Computed values

When Ta6Nb5 (C2/m) is calculated with HSE06, the density of states within about 0.4 eV of the Fermi level is 1.108 states/eV per atom.

We ran MGGAC on a neutral carbon interstitial in YbRhIn5 (P4/mmm) (calculated in a cell of 28 atoms) (remark: doubtful) and found that its density of states within about 0.4 eV of the Fermi level is 0.328 states/eV per atom.